Calculated properties

| crystal | space group | case | method | remark | result |
|---|---|---|---|---|---|
| Au4Ag2Cd3 | C2/m | -0.8% biaxial strain parallel to (010) | MACE-MPA-0 (machine-learned potential) | - | energy relative to the unstrained structure 0.789 meV atom⁻¹; average in-plane stress (tensile positive) -0.793 GPa |
| MgC2 | P42/mnm | +3% biaxial strain in the (100) plane, other dimensions held | DFT-PBEsol | - | energy relative to the unstrained structure 9.931 meV atom⁻¹; average in-plane stress (tensile positive) 4.292 GPa |
| Nb12MoW3 | I4/mmm | +1% biaxial strain parallel to (001) | MACE-MPA-0 (machine-learned potential) | - | energy relative to the unstrained structure 4.014 meV atom⁻¹; average in-plane stress (tensile positive) 3.599 GPa |
| CdHg3S4 | R3m | uniaxial ε_[11-20] = +2.4%, ε⊥ = 0 | GAM | - | energy relative to the unstrained structure 2.785 meV atom⁻¹; applied uniaxial stress (σ > 0 for tension) 1.596 GPa |
| In3Al2N2P3 | R3m | -2% biaxial strain parallel to (0001) | DFT-PBEsol | - | energy relative to the unstrained structure 8.829 meV atom⁻¹; average in-plane stress (tensile positive) -3.736 GPa |
| PtNi2Cu3 | Amm2 | shear strain of +1.12% between the [001] and [100] directions | PET-OMat-S (machine-learned potential) | - | energy relative to the unstrained structure 0.175 meV atom⁻¹; shear component of the stress tensor 0.414 GPa |
| Nb2Ru3Sn2 | R3m | shear strain of +1.5% between the [1-100] and [11-20] directions | PET-OMAD-S (machine-learned potential) | - | energy relative to the unstrained structure 1.001 meV atom⁻¹; shear component of the stress tensor 1.220 GPa |
| CdSn4Se5 | I4/m | +0.75% biaxial strain parallel to (001) | DFT (r2SCAN) | doubtful: the cells may differ in a second way, such as a distortion that only some of them made, so their differences needn't come from the stated change | energy relative to the unstrained structure -0.799 meV atom⁻¹; average in-plane stress (tensile positive) 0.840 GPa |
| BaSr2Ti3O9 | P4/mmm | +3% biaxial strain in the (100) plane, other dimensions held | LDA+U | - | energy relative to the unstrained structure 28.98 meV atom⁻¹; average in-plane stress (tensile positive) 11.90 GPa |
| TiAu4 | Pnma | +1.5% biaxial strain in (001), no Poisson relaxation | EAM (force field) | - | energy relative to the unstrained structure 7.578 meV atom⁻¹; average in-plane stress (tensile positive) 4.469 GPa |
| W | Fd-3m | +2.25% biaxial strain in the (001) plane, other dimensions held | EAM (force field) | - | energy relative to the unstrained structure 65.36 meV atom⁻¹; average in-plane stress (tensile positive) 24.15 GPa |
| La3Cu3Bi4 | I-43d | +1% uniaxial strain along [110] | DFT (r2SCAN) | - | energy relative to the unstrained structure 0.782 meV atom⁻¹; applied uniaxial stress (σ > 0 for tension) 1.046 GPa |
| SnGe2Si2 | Imm2 | ε_[100] = +3%, uniaxial | PET-OMat-S (machine-learned potential) | - | energy relative to the unstrained structure 6.601 meV atom⁻¹; applied uniaxial stress (σ > 0 for tension) 2.813 GPa |
| rock-salt InN | Fm-3m | -0.8% biaxial strain in the (001) plane | GFN1-xTB (tight binding) | - | energy relative to the unstrained structure 1.688 meV atom⁻¹; average in-plane stress (tensile positive) -2.629 GPa |
| Mn2Al3Ga3 | C222 | -1.2% biaxial strain in the (001) plane | PET-OMat-S (machine-learned potential) | - | energy relative to the unstrained structure 3.005 meV atom⁻¹; average in-plane stress (tensile positive) -2.727 GPa |
| rhenium triboride (ReB3) | R-3m | -3% biaxial strain parallel to (0001) | DFT (r2SCAN) | doubtful | energy relative to the unstrained structure 29.73 meV atom⁻¹ |
| LaAg3Sb2 | P-3m1 | shear strain of +3.38% between the [1-100] and [11-20] directions | SevenNet-l3i5 (machine-learned potential) | - | energy relative to the unstrained structure 1.080 meV atom⁻¹; shear component of the stress tensor 0.427 GPa |
| WAu5 | P-62m | +2.4% biaxial strain in (0001), no Poisson relaxation | EAM (force field) | - | energy relative to the unstrained structure 20.10 meV atom⁻¹; average in-plane stress (tensile positive) 7.223 GPa |
| delafossite silver gallium oxide | R-3m | uniaxial ε_[0001] = +1.6%, ε⊥ = 0 | CHGNet 0.3.0 (machine-learned potential) | - | energy relative to the unstrained structure 3.022 meV atom⁻¹; applied uniaxial stress (σ > 0 for tension) 4.992 GPa |
| Fe3AlInSi3 | P-1 | -2% biaxial strain parallel to (001) | MACE-MPA-0 (machine-learned potential) | - | energy relative to the unstrained structure 9.969 meV atom⁻¹; average in-plane stress (tensile positive) -6.431 GPa |
| CrPt7 | I4/mmm | ε_[001] = -3%, uniaxial | DFT-PBEsol | doubtful | energy relative to the unstrained structure 8.986 meV atom⁻¹ |
| ZrMo2SiC4 | P3m1 | +0.5% biaxial strain parallel to (11-20) | PET-OMAD-S (machine-learned potential) | - | energy relative to the unstrained structure 0.500 meV atom⁻¹; average in-plane stress (tensile positive) 1.326 GPa |
| cesium copper tribromide (CsCuBr3) | I4/mmm | ε_[001] = +0.8%, uniaxial | MACE-MPA-0 (machine-learned potential) | - | energy relative to the unstrained structure 0.123 meV atom⁻¹; applied uniaxial stress (σ > 0 for tension) 0.144 GPa |
| Zr2PdMn3Al2 | P3m1 | +1.6% biaxial strain in (10-10), no Poisson relaxation | SevenNet-0 (machine-learned potential) | - | energy relative to the unstrained structure 5.476 meV atom⁻¹; average in-plane stress (tensile positive) 3.066 GPa |
| hexagonal delafossite ScCuO2 | - | uniaxial ε_[0001] = +1.5%, ε⊥ = 0 | MACE-MPA-0 (machine-learned potential) | - | energy relative to the unstrained structure 2.967 meV atom⁻¹; applied uniaxial stress (σ > 0 for tension) 4.714 GPa |
| Zr2OsCo | R-3m | +3% biaxial strain parallel to (110) | SevenNet-0 (machine-learned potential) | not the ground state | energy relative to the unstrained structure 13.41 meV atom⁻¹; average in-plane stress (tensile positive) 4.222 GPa |
| Sc2Ti2Ni7Pd5 | I-42m | -3% biaxial strain parallel to (001) | MACE-MPA-0 (machine-learned potential) | - | energy relative to the unstrained structure 20.18 meV atom⁻¹; average in-plane stress (tensile positive) -8.122 GPa |
| Sb3S3O2 | I4/mmm | -3% biaxial strain parallel to (001) | SevenNet-0+D3(BJ) (machine-learned potential) | - | energy relative to the unstrained structure 17.25 meV atom⁻¹; average in-plane stress (tensile positive) -4.818 GPa |
| palladium diselenide (PdSe2) | Pa-3 | shear strain of +5.4% between the [110] and [001] directions | PET-OMat-S (machine-learned potential) | - | energy relative to the unstrained structure 3.448 meV atom⁻¹; shear component of the stress tensor 1.032 GPa |
| brownmillerite Sr2Fe2O5 | Pbcm | ε_[010] = +1.6%, uniaxial | rigid-ion Morse (force field) | doubtful: it relaxed to a cell whose proportions differ from the given one's by over 8% | energy relative to the unstrained structure 1.066 meV atom⁻¹; applied uniaxial stress (σ > 0 for tension) 1.630 GPa |
| orthorhombic cadmium diphosphide | - | -1% biaxial strain parallel to (100) | PET-MAD-S 1.6 (machine-learned potential) | - | energy relative to the unstrained structure 1.139 meV atom⁻¹; average in-plane stress (tensile positive) -0.825 GPa |
| YZnSn | P63/mmc | +1% biaxial strain in the (0001) plane | MACE-MPA-0 (machine-learned potential) | - | energy relative to the unstrained structure 1.174 meV atom⁻¹; average in-plane stress (tensile positive) 0.794 GPa |